1. c-[C(CHCH2)CCCHCH]* + O* → c-[C(CHCH)CCCHCH]* + OH* on Ru(10-15): rev-vdW-DF2 (remark: this method missed its lab check) activation barrier from reactants adsorbed at infinite separation 1.35 eV
2. the reaction CH2CCHCCH* + O* → CHCCHCCH* + OH* on Mo(110): r²SCAN+rVV10//rev-vdW-DF2 (remark: the same calculation in rev-vdW-DF2 missed its lab check) activation barrier from reactants adsorbed at infinite separation 1.27 eV